Hg-doped InAs (F-43m, 6.25% of In sites substituted, 1.1×10²¹ cm⁻³), periodically repeated neutral impurity, at the pure host's r2SCAN+rVV10 lattice constants, SOC not included; TASK on r2SCAN geometries (remark: not checked against measurements); root-mean-square matrix element for hole scattering by dopants, multiplied by the cell volume, at wavevector transfer 0.73 Å⁻¹ and 0.26 eV from the band edge: 110 eV Å³
GaAlAs2 (P-4m2) with C on 3.12% of the As sites (6.8×10²⁰ cm⁻³), ordered alloy, periodic array of neutral dopants, at the undoped r2SCAN lattice, no spin-orbit coupling; TASK on r2SCAN geometries (remark: not checked against measurements); root-mean-square matrix element for hole scattering by dopants, multiplied by the cell volume, at wavevector transfer 0.55 Å⁻¹ and 0.21 eV from the band edge: 54 eV Å³